We ran r2SCAN on monoclinic EuBS₃O₁₂ (space group C2/c) and found that its elastic constant (C46) is -7.2 GPa.
When orthorhombic Zr₆AlC₄ (space group Cmcm) is calculated with r2SCAN, the elastic constant (C11) is 335 GPa, the elastic constant (C12) is 102 GPa, the elastic constant (C13) is 85.5 GPa, the elastic constant (C22) is 321 GPa, the elastic constant (C23) is 99.5 GPa and the elastic constant (C33) is 292 GPa.
When tetragonal MnPd₃Zn₄ (space group P4/mmm) is calculated with r2SCAN (remark: elastically unstable), the elastic constant (C11) is 132 GPa, the elastic constant (C12) is 148 GPa, the elastic constant (C13) is 120 GPa, the elastic constant (C33) is 166 GPa, the elastic constant (C44) is 86.7 GPa and the elastic constant (C66) is 87.0 GPa.
When Zr3ZnC (space group Cmcm) is calculated with r2SCAN, the elastic constant (C44) is 81.4 GPa, the elastic constant (C55) is 78.3 GPa and the elastic constant (C66) is 76.5 GPa.
We ran r2SCAN+U on triclinic Mn₃V₂Si₃O₁₂ (space group P1̄) and found that its elastic constant (C24) is -3.1 GPa, its elastic constant (C25) is 2.5 GPa, its elastic constant (C26) is 3.9 GPa, its elastic constant (C34) is 3.7 GPa, its elastic constant (C35) is 0.1 GPa and its elastic constant (C36) is -5.0 GPa.
We ran r2SCAN+U+rVV10 on VRe2O9 (space group Cmc21) and found that its elastic constant (C44) is 22.4 GPa, its elastic constant (C55) is 25.8 GPa and its elastic constant (C66) is 29.7 GPa.
When monoclinic Ti₄V₄Mo₃ (space group C2/m) is calculated with r2SCAN, the elastic constant (C46) is -7.9 GPa.
We ran r2SCAN on monoclinic La₈Cu₂Zn (space group C2/m) and found that its elastic constant (C11) is 61.9 GPa, its elastic constant (C12) is 17.2 GPa, its elastic constant (C13) is 26.4 GPa, its elastic constant (C22) is 53.4 GPa, its elastic constant (C23) is 27.6 GPa and its elastic constant (C33) is 48.8 GPa.
When orthorhombic CuCdVO₄ (space group Cmcm) is calculated with r2SCAN, the elastic constant (C11) is 173 GPa, the elastic constant (C12) is 67.6 GPa, the elastic constant (C13) is 88.9 GPa, the elastic constant (C22) is 139 GPa, the elastic constant (C23) is 96.2 GPa and the elastic constant (C33) is 283 GPa.
When monoclinic La₄PtN₂Te₂ (space group C2/m) is calculated with r2SCAN+rVV10, the elastic constant (C44) is 21.3 GPa, the elastic constant (C55) is 28.6 GPa, the elastic constant (C66) is 36.4 GPa, the elastic constant (C15) is -1.4 GPa, the elastic constant (C25) is -4.3 GPa and the elastic constant (C35) is 1.8 GPa.
When triclinic WTeCl₉ (space group P1̄) is calculated with r2SCAN+U+rVV10, the elastic constant (C11) is 24.2 GPa, the elastic constant (C12) is 8.9 GPa, the elastic constant (C13) is 6.3 GPa, the elastic constant (C22) is 21.9 GPa, the elastic constant (C23) is 10.7 GPa and the elastic constant (C33) is 24.5 GPa.
We ran r2SCAN on monoclinic ZrPd₂Zn₂ (space group C2/m) and found that its elastic constant (C46) is -24.7 GPa.
We ran r2SCAN+rVV10 on triclinic C₁₈H₁₇Cl₂NO₅ (space group P1) and found that its elastic constant (C45) is 2.2 GPa, its elastic constant (C46) is 0.6 GPa and its elastic constant (C56) is -1.9 GPa.
When PtCu2Au (space group Pmmm) is calculated with r2SCAN, the elastic constant (C11) is 266 GPa, the elastic constant (C12) is 169 GPa, the elastic constant (C13) is 130 GPa, the elastic constant (C22) is 197 GPa, the elastic constant (C23) is 163 GPa and the elastic constant (C33) is 276 GPa.
We ran r2SCAN on tetragonal MnNi₂Ir (space group I4̄m2) and found that its elastic constant (C11) is 300 GPa, its elastic constant (C12) is 178 GPa, its elastic constant (C13) is 163 GPa, its elastic constant (C33) is 317 GPa, its elastic constant (C44) is 143 GPa and its elastic constant (C66) is 157 GPa.
When Ta₆Co₁₆Si₇ G phase is calculated with r2SCAN, the elastic constant (C11) is 435 GPa, the elastic constant (C12) is 149 GPa and the elastic constant (C44) is 140 GPa.